{"compound": "scandium trialuminide", "space_group": "Pm-3m", "system": "random distribution of Ag on the Al sublattice, Al-site fraction 8%, overall site fraction 5.8/100", "method": "LDA on PBEsol geometries", "density of states at the Fermi level [states/(eV atom)]": 0.33}
{"compound": "quartz (silica)", "space_group": "P3221", "system": "Ge dopant on a Si site adjacent to a native O interstitial, charge-state-specific ground-state geometry", "method": "r2SCAN meta-GGA", "remark": "not checked against measurements", "charge-state transition level (-/2-) referenced to the VBM [eV]": 3.63, "∂(ε(-1/-2) − E_VBM)/∂P [meV/GPa]": 131, "∂(E_CBM − ε(-1/-2))/∂P [meV/GPa]": -38}
{"compound": "TiSi2", "space_group": "Fddd", "system": "free-standing 1.24 nm thick (111) film, with a the shortest axis and c the longest, 20 atomic layers, both faces Si-terminated and cut 0.28 Å above the next Si layer, with 4.4 H atoms/nm² adsorbed in an ordered layer on the top face, 300 K, current along [10-1]", "method": "RPBE on rescaled r2SCAN geometries", "remark": "not checked against measurements", "G_ball/W [G₀/nm]": 5.49, "ballistic conductance normalised to cross-sectional area [×10¹⁵ S/m²]": 0.339, "(G_bal/A)/(G_bal/A)_bulk": 0.590, "σ/σ_bulk in the constant relaxation time approximation with τ = τ_bulk": 0.308}
{"compound": "the gas-phase protolysis Mo(OH)3Cl2 + H2O → Mo(OH)4Cl + HCl", "method": "transition-state theory with Eckart tunneling on r2SCAN-D4//ωB97X-D3(BJ)", "remark": "the same calculation in ωB97M-V missed its lab check on rates", "common logarithm of the high-pressure limiting rate coefficient in cm³ molecule⁻¹ s⁻¹ at 100 °C": -14.8, "common logarithm of the high-pressure limiting rate coefficient in cm³ molecule⁻¹ s⁻¹ at 200 °C": -14.6, "common logarithm of the high-pressure limiting rate coefficient in cm³ molecule⁻¹ s⁻¹ at 300 °C": -14.5, "common logarithm of the high-pressure limiting rate coefficient in cm³ molecule⁻¹ s⁻¹ at 400 °C": -14.3}
{"compound": "dissociation of adsorbed CH3OH into adsorbed CH3O and H on the Rh(211) surface precovered with 1.7 MeCp ligands per nm²", "system": "periodic surface cell of 1.78 square nanometres", "method": "harmonic transition-state theory on optB88-vdW//rev-vdW-DF2", "remark": "the same calculation in rev-vdW-DF2 missed its lab check on clean surfaces' barriers; the layer has a lower arrangement that the search missed", "log₁₀ of the forward rate constant k_f (s⁻¹) at 200 °C": 8.0, "log₁₀ of the forward rate constant k_f (s⁻¹) at 300 °C": 8.9, "log₁₀ of the forward rate constant k_f (s⁻¹) at 400 °C": 9.5, "log₁₀(k_−1/s⁻¹), reverse step, per site with θ = 1 for each reacting adsorbate, T = 300 °C": 4.1}
{"compound": "pristine Re(0001) surface", "system": "reaction W(CO)6 → W(CO)5* + CO* (dissociative adsorption), 1.05 nm² simulation cell", "method": "r2SCAN+rVV10", "remark": "the saddle may be that of another motion", "difference in zero-point energy between the transition state and the adsorbed state [eV]": 0.02, "ΔZPE of the transition state relative to the separated reactants [eV]": -0.09}
{"compound": "fluorinated rutile SnO2(110) surface with F coverage of 9.3 nm⁻²", "system": "reaction Sn* + 4 F* + 3 CH3OH(g) → Sn vacancy + SnF(OCH3)3(g) + 3 HF(g) at a top Sn atom (originally bonded to 5 O and 1 F), in-plane supercell area: 1.29 nm2", "method": "r2SCAN+rVV10", "remark": "this method missed its lab check on which materials etch; sensitive to the slab's thickness; the last uptake includes an O atom's return to its site", "energy change of the overall reaction per etched atom [eV]": 6.80}
{"compound": "Ir(111), with a quarter layer of O in fcc hollows (2×2)", "system": "gain peak (mostly the C-H stretch of CH bonded to two C and Ru; the higher in wavenumber of 2 such) in the infrared difference spectrum (after less before, reacting groups only, field normal to the surface, 20 cm-1 line width) of the step Ru(EtCp)2 → C14H17Ru* + H* (Ru(EtCp)2 dissociates at a C-H bond of an ethyl's CH3), 1.0 nm² cell", "method": "r2SCAN+rVV10", "remark": "such values missed their lab check in r2SCAN+rVV10; the product may have lower forms", "ν̃_harm [cm⁻¹]": 3227}
{"compound": "monoclinic HfO2", "space_group": "P21/c", "system": "Ca on Hf's site next to interstitial Cu, charge 0, spin 1/2, about C1 symmetry, nucleus: Cu with 4 O at 1.90 to 1.94 Å, 1 Ca at 2.52 Å and 1 Hf at 2.58 Å, part of the defect and with the most spin", "method": "DD-PBE0 on HSE06 geometries", "remark": "transition-metal guests' couplings missed their lab check; much of the isotropic part may be the PAW potential's error; the orbital term is left out, and may be large", "A_iso(⁶³Cu) [MHz]": -356}
{"compound": "amorphous 10:1:1 indium-gallium-zinc oxide", "system": "O atom (of a hydroxyl; neighbours In at 2.14 Å (which has 6 O), In at 2.25 Å (6 O), In at 2.30 Å (6 O); H at 0.989 Å; 0.99 Å from the defect) at interstitial H (charge +1; as a hydroxyl; nearest metals In at 2.4 Å, In at 2.6 Å, In at 2.7 Å, In at 2.8 Å and In at 3.1 Å), broadening width 1 eV, energies corrected to reproduce the experimental peak in ZnO", "method": "LAK with a full core hole on r2SCAN geometries", "remark": "such values missed their lab check; a learned potential made the glass", "O K-edge XANES onset energy at σ = 0.25 Mb [eV]": 533.42, "O K-edge XAS centroid (528–548 eV) [eV]": 539.44, "X-ray absorption peak energy E_p (O K edge, 1st of 3 peaks) [eV]": 536.2, "photon energy of O K-edge absorption peak 2 of 3 [eV]": 538.7, "hν at O K-edge XAS peak 3 of 3 [eV]": 540.8}
{"compound": "acetone adsorbed on Si(111), with one H on each top Si atom", "system": "coverage 0.87 per nm², reacted: C3H7O (with H from the surface, on Si)", "method": "rev-vdW-DF2//r2SCAN+rVV10", "remark": "not checked against measurements; other products may be lower", "reactive adsorption energy E_ads vs. gas-phase adsorbate (more negative = stronger binding) [eV]": -1.56}
{"compound": "amorphous GaZnO_x (Ga/Zn = 2/1)", "system": "O atom (bonded to 2 Ga and 2 Zn; 3.71 Å from the defect) at interstitial H (charge +1; as a hydroxyl; nearest metals Zn at 2.3 Å, Ga at 2.4 Å, Zn at 2.5 Å, Ga at 2.7 Å and Ga at 3.2 Å)", "method": "LAK on r2SCAN geometries", "remark": "such values missed their lab check; a learned potential made the glass; includes a lasting rearrangement of the glass", "¹⁷O quadrupole coupling constant (C_Q) [MHz]": 2.89}
{"compound": "amorphous InZnO_x (In/Zn = 2/1)", "system": "O atom (bonded to 3 In and 1 Zn; 3.47 Å from the defect) at interstitial H (charge -1; as a hydroxyl; nearest metals In at 2.4 Å, In at 2.5 Å, Zn at 2.6 Å, In at 2.7 Å and In at 2.8 Å)", "method": "r2SCAN meta-GGA", "remark": "not checked against measurements; a learned potential made the glass; it may ionize in a larger cell; metals trap two of the electrons, and in HSE06 such forms are almost never as stable as charge +1; includes a lasting rearrangement of the glass; without the cell's charged background, about 0.2 eV higher per unit of positive charge; with the core hole its sign may differ", "O 1s BE shift (initial state only) vs. mean O BE of the defect-free film [eV]": -0.02, "initial-state ΔBE(O 1s) vs. the same atom without the defect [eV]": -0.28}
{"compound": "Y,Ta-codoped polar orthorhombic Hf0.5Zr0.5O2 (Pca2₁) with 6.25% Y and 6.25% Ta on the cation sites", "system": "Hf14Zr14Y2Ta2O64 SQS (one configuration), (001) film strained biaxially by +2%, collective polarization reversal with role reversal of polar and spacer layers", "method": "HSE06 on r2SCAN+rVV10 geometries", "calculated bandgap (at the transition state) [eV]": 5.4}
{"compound": "F at the Σ = 9 (114)[1-10] symmetric tilt grain boundary in bcc W", "system": "solute coverage of 1.17 nm⁻²", "method": "DFT (PBEsol)", "remark": "the same calculation in r2SCAN missed its lab check", "segregation energy at the most stable site, relative to the most stable site in bulk W (negative = bound) [eV]": -3.27}
{"compound": "hydroxylated wurtzite ZnO(10-10), with 3.0 terminal OH, 3.0 bridging OH and 3.0 H2O per nm²", "system": "Si atom (in Cl5Si2; bonded to 3 Cl and Si) of the adsorbed product of the step O-H* + Si2Cl6 → O-Si(SiCl3)Cl2* + HCl (SiCl3 = trichlorosilyl), coverage 0.75 per nm²", "method": "r2SCAN+rVV10", "remark": "the product may have lower forms", "min. Si-Cl bond distance [Å]": 2.03, "largest bond length d(Si–Cl) [Å]": 2.06, "d_Si-Si [Å]": 2.33, "height above the topmost non-hydrogen atom of the adsorbate-free surface [Å]": 2.6}
{"compound": "the gas-phase reaction AlMeCl2(NH2Me) → AlMeCl2 + MeNH2", "method": "a collision-limit estimate on ωB97M(2)//PBE0-D3(BJ)", "remark": "not checked against measurements", "log10 of an upper bound on the high-pressure rate constant in s⁻¹ at 200 °C": 2.2, "log10 of an upper bound on the high-pressure rate constant in s⁻¹ at 300 °C": 5.0, "log10 of an upper bound on the high-pressure rate constant in s⁻¹ at 400 °C": 7.0}
{"compound": "beta-gallium(III) oxide", "system": "Si interstitial defect, q = +4, defect density 1×10²⁰ cm⁻³, without phonon-carrier scattering", "method": "HSE06 (partly with r2SCAN force constants) + T-matrix and Boltzmann transport", "remark": "the same calculation in r2SCAN missed its lab check on dopants that give free carriers; the defect's scattering is probably a little low; rough, as a distortion around the defect is nearly unstable", "average inverse relaxation time for phonon-defect scattering at 1.5 THz (force-constant change ΔK only) [ns⁻¹]": 120, "average inverse relaxation time for phonon-defect scattering at 2 THz (force-constant change ΔK only) [ns⁻¹]": 230, "average inverse relaxation time for phonon-defect scattering at 3 THz (force-constant change ΔK only) [ns⁻¹]": 310, "average inverse relaxation time for phonon-defect scattering at 4 THz (force-constant change ΔK only) [ns⁻¹]": 240, "average inverse relaxation time for phonon-defect scattering at 6 THz (force-constant change ΔK only) [ns⁻¹]": 230}
{"compound": "fluorinated α-Al2O3(0001) with 5.1 terminal and 5.1 bridging F per nm²", "system": "etch step *AlF + *O + HF(g) → *AlF-F + *O-H (HF splitting its H-F bond), at a site with one Al that starts bonded to O at 1.78, O at 1.80, O at 1.88, O at 1.92, O at 1.97 and F at 1.89 Å, 1.37 nm² cell", "method": "r2SCAN+rVV10", "ΔE_ZPE of adsorption into the pre-reaction state [eV]": 0.07}
{"compound": "diamond (carbon)", "system": "substitutional Ge atom adjacent to a substitutional O atom, charge +1, spin 1/2, about Cs symmetry, nucleus: C with 3 C at 1.48 to 1.50 Å, with the most spin", "method": "r2SCAN on HSE06 geometries", "Voronoi spin population of the atom [electrons]": 0.662}
{"compound": "wurtzite GaN", "space_group": "P63mc", "system": "Nb on Ga's site, charge +1, 1 unpaired electron", "method": "PBEsol (partly with r2SCAN force constants) + T-matrix", "remark": "not checked against measurements; the defect's scattering is probably a little low; a charged defect's resonance can depend on the cell's size; leaves out scattering by the defect's spin or reorientation; from a small supercell, whose images affect the defect strongly; sensitive to a small gap between the defect's levels", "lowest phonon scattering resonance frequency (sharp or broad) from phase-shift analysis [THz]": 2.4}
{"compound": "c-boron nitride", "system": "Be dopant on a B site adjacent to a vacancy on the B sublattice, charge-state-specific ground-state geometry", "method": "HSE06 hybrid DFT", "remark": "the spin is unsure; not checked against measurements", "relaxation volume in charge state 0 [Å³]": 4.8, "lowest (most negative or least positive) strain derivative of the formation energy among defect orientations, (001) biaxial tension, q = 0 [meV/%]": -206, "max. slope of formation energy vs. (001) biaxial tensile strain across orientational variants of the defect, charge 0 [meV/%]": -158, "strain derivative of the defect formation energy for uniaxial stress along [110] (tensile strain positive), charge state 0, minimum over defect orientations [meV/%]": -119, "rate of change of the formation energy with uniaxial-stress tensile strain along [110], q = 0, highest value over orientations [meV/%]": -40}
{"compound": "(100) AgCl", "system": "reaction Ag* + Cl* + C2H6(g) → Ag vacancy + Ag(C2H5)(g) + HCl(g) at a top Ag atom (originally bonded to 4 Cl), in-plane supercell area: 1.81 nm2", "method": "RPBE//r2SCAN+rVV10", "remark": "r2SCAN+rVV10 missed its lab check on which materials etch; the whole slab distorted, so it may not be the real surface", "energy change of the overall reaction per etched atom [eV]": 2.38}
{"compound": "Ge vacancy with added 4 H near the interface of pseudomorphic Si0.5Ge0.5 on Si(001)", "system": "d_int = 3.5 Å (in Si0.5Ge0.5, from interface #1)", "method": "HSE06 hybrid DFT", "remark": "one site in one model; not checked against measurements", "ΔE(passivation) with H2 molecules as the source or sink of atoms, for ε_F at midgap in Si0.5Ge0.5 (negative values exothermic) [eV]": -1.81}